Q: What does r2SCAN give for Sc5Te6 (space group C2/m)?
A: The rigidity modulus is 35 GPa and the modulus of elasticity is 87 GPa.

Task: estimate the r2SCAN result for Zr3TlC (space group Cmcm).
Answer: rigidity modulus 80 GPa and modulus of elasticity 200 GPa

Q: What does r²SCAN+rVV10 give for Ag24PdP7Te32 (space group P1)?
A: The rigidity modulus is 11 GPa and the modulus of elasticity is 30 GPa.

Q: What does r2SCAN give for Gd2Ni3 (space group Cmce)?
A: The rigidity modulus is 26 GPa and the modulus of elasticity is 72 GPa.

Q: What does r2SCAN give for TbZn2Ga2 (space group I4/mmm)?
A: The rigidity modulus is 57 GPa and the modulus of elasticity is 141 GPa.

Q: What does r2SCAN give for Sr2Bi2O2Te3 (space group C2/m)?
A: The rigidity modulus is 16 GPa and the modulus of elasticity is 40 GPa.

Q: What does r2SCAN give for Ba15HfZr4Ti12O48 (space group P1)?
A: The rigidity modulus is 81 GPa and the modulus of elasticity is 201 GPa.

Q: What does r2SCAN give for AlGeO3 (space group P-31m)?
A: The rigidity modulus is 77 GPa and the modulus of elasticity is 197 GPa.

Task: estimate the r2SCAN result for NaMgGa4 (space group Immm).
Answer: rigidity modulus 34 GPa and modulus of elasticity 83 GPa

Q: What does r²SCAN+rVV10 give for Y4In2N (space group I4/mmm)?
A: The rigidity modulus is 33 GPa and the modulus of elasticity is 87 GPa.

Q: What does r2SCAN give for Hf2Zr2C3 (space group C2/c)?
A: The rigidity modulus is 137 GPa and the modulus of elasticity is 328 GPa.

Task: estimate the r²SCAN+rVV10 result for B2 ScRh (space group Pm-3m).
Answer: rigidity modulus 65 GPa and modulus of elasticity 170 GPa

Q: What does r2SCAN give for LaPdCd (space group P-62m)?
A: The rigidity modulus is 25 GPa and the modulus of elasticity is 67 GPa.

Task: estimate the r2SCAN result for Sr2Ga3Al (space group P-6m2).
Answer: rigidity modulus 35 GPa and modulus of elasticity 84 GPa

Q: What does r2SCAN give for Zr3AlO (space group Cmcm)?
A: The rigidity modulus is 81 GPa and the modulus of elasticity is 205 GPa.

Task: estimate the r2SCAN result for La3ZrIn12 (space group P4/mmm).
Answer: rigidity modulus 29 GPa and modulus of elasticity 76 GPa

Task: estimate the r2SCAN result for Pd48AlP15 (space group Cm).
Answer: rigidity modulus 33 GPa and modulus of elasticity 92 GPa

Q: What does r2SCAN give for Ca5B3N6 (space group Im-3m)?
A: The rigidity modulus is 45 GPa and the modulus of elasticity is 116 GPa.

Task: estimate the r2SCAN result for MgHgO2 (space group R-3m).
Answer: rigidity modulus 29 GPa and modulus of elasticity 81 GPa

Task: estimate the r2SCAN result for YGe2 (space group Cmmm).
Answer: rigidity modulus 42 GPa and modulus of elasticity 107 GPa

Q: What does r2SCAN give for ScIrSi2 (space group Pnma)?
A: The rigidity modulus is 102 GPa and the modulus of elasticity is 253 GPa.

Task: estimate the r²SCAN+rVV10 result for Ba4Ge2Te5Se3 (space group P1).
Answer: rigidity modulus 14 GPa and modulus of elasticity 35 GPa

Task: estimate the r²SCAN+rVV10 result for Ti2GeC MAX phase (space group P63/mmc).
Answer: rigidity modulus 118 GPa and modulus of elasticity 287 GPa

Q: What does PBEsol give for Zr7Pd16TlGa8 (space group Fm-3m)?
A: The rigidity modulus is 10 GPa and the modulus of elasticity is 31 GPa.